Calculated properties

Task: estimate the LDA result for Zn₆S₂SeTe₃ (Cm).
Answer: average of the 4 shortest interatomic distances from the Zn site 2.474 Å

Task: estimate the PBEsol result for AuZn₂SbO₄ (P2/m).
Answer: average of the 4 shortest interatomic distances from the Zn site 2.070 Å

Q: What does PBE give for Y2ZnZrO6 (P21/c)?
A: The average of the 4 shortest interatomic distances from the Zn site is 2.070 Å.

Task: estimate the rev-vdW-DF2 result for ZnSnGe₂O₄ (Cm).
Answer: average of the 4 shortest interatomic distances from the Zn site 2.150 Å

Q: What does PBE give for PbZn₃Se₂Te₂ (Pm)?
A: The average of the 4 shortest interatomic distances from the Zn site is 2.608 Å.

Task: estimate the r2SCAN result for Zn2STe (Cm).
Answer: average of the 4 shortest interatomic distances from the Zn site 2.498 Å

Q: What does PBEsol give for Li₄Zn₂SiGeO₈ (Pm)?
A: The average of the 4 shortest interatomic distances from the Zn site is 1.971 Å.

Task: estimate the r2SCAN result for Zn₃HgS₂Se₂ (Cm).
Answer: average of the 4 shortest interatomic distances from the Zn site 2.412 Å

Task: estimate the PBEsol result for ordered ZnS₀.₂₅Se₀.₇₅ (Cm).
Answer: average of the 4 shortest interatomic distances from the Zn site 2.411 Å

Task: estimate the PBE result for the calcium zinc copper oxide Ca₃ZnCu₂O₆ (P2/m).
Answer: average of the 4 shortest interatomic distances from the Zn site 1.981 Å

Task: estimate the PBEsol result for MgZn₅S₃Se₃ (Pm).
Answer: average of the 4 shortest interatomic distances from the Zn site 2.388 Å

Q: What does PBEsol give for the zinc manganese sulfide ZnMnS₂ (Cm)?
A: The average of the 4 shortest interatomic distances from the Zn site is 2.324 Å.

Q: What does PBEsol give for PbZn₅S₂Se₄ (Cm)?
A: The average of the 4 shortest interatomic distances from the Zn site is 2.425 Å.

Q: What does r2SCAN give for PbZn2SeTe2 (Cm)?
A: The average of the 4 shortest interatomic distances from the Zn site is 2.627 Å.

Q: What does PBEsol give for Zn₄SSeTe₂ (Cm)?
A: The average of the 4 shortest interatomic distances from the Zn site is 2.512 Å.

Task: estimate the r2SCAN result for Zn₇SeSTe₅ (Cm).
Answer: average of the 4 shortest interatomic distances from the Zn site 2.578 Å